HSE run on AgPdZr (I4mm, No. 107), (110) facet, 7.4 Å thick (remark: doubtful: it includes the strain energy of another functional's geometry) finished: surface formation energy = 1.5 J/m²
r2SCAN+D3(BJ) run on H2V2O5 (C2/m), (100) surface, 17.9 Å film finished: surface formation energy = 0.7 J/m²
HSE run on SnSb3 (R-3m, No. 166), (0001) facet, 11.0 Å thick (remark: doubtful: it includes the strain energy of another functional's geometry) finished: surface formation energy = 0.2 J/m²
LDA run on In4CuNi (P4/mmm, No. 123), (101) facet, 7.1 Å thick (remark: doubtful: it includes the strain energy of another functional's geometry) finished: surface formation energy = 1.0 J/m²
MS-B86bl run on CrMoW2N4 (P-6m2, No. 187), (11-20) facet, 7.0 Å thick (remark: doubtful: it includes the strain energy of another functional's geometry) finished: surface formation energy = 2.2 J/m²
HSE run on ordered Hg0.5Zn0.5O (R-3m, No. 166), (11-20) facet, 4.8 Å thick finished: surface formation energy = 0.4 J/m²
GGA-PBEsol run on AlZn7 (I4/mmm, No. 139), (100) facet, 7.7 Å thick finished: surface formation energy = 1.1 J/m²
HISS run on Zn2ZrY (P4/mmm, No. 123), (110) facet, 4.8 Å thick (remark: doubtful: it includes the strain energy of another functional's geometry) finished: surface formation energy = 1.6 J/m²
PET-OMat-S (machine-learned potential) run on TaIr (P4/mmm), (110) surface, 10.1 Å film finished: surface formation energy = 2.8 J/m²
mBEEF run on AlSc6N7 (C2/m, No. 12), (100) facet, 9.8 Å thick (remark: doubtful: it includes the strain energy of another functional's geometry) finished: surface formation energy = 1.8 J/m²
r²SCAN run on Cu3Ni3Co (R3m, No. 160), (11-20) facet, 6.2 Å thick finished: surface formation energy = 2.2 J/m²
HSE run on TaTlSe3 (Pnma, No. 62), (001) facet, 7.4 Å thick finished: surface formation energy = 0.1 J/m²
LDA (VWN) run on Al2CuNiRu (I4mm, No. 107), (100) facet, 5.9 Å thick (remark: doubtful: it includes the strain energy of another functional's geometry) finished: surface formation energy = 2.7 J/m²
LDA run on Pt3Co (Pmmm, No. 47), (110) facet, 8.8 Å thick (remark: doubtful: it includes the strain energy of another functional's geometry) finished: surface formation energy = 2.1 J/m²
HSEsol run on TiHfN (P3m1, No. 156), (11-20) facet, 9.3 Å thick (remark: doubtful: it includes the strain energy of another functional's geometry) finished: surface formation energy = 2.5 J/m²
HSEsol run on Sn5Mo (I4/mcm, No. 140), (100) facet, 7.1 Å thick (remark: doubtful: it includes the strain energy of another functional's geometry) finished: surface formation energy = 0.9 J/m²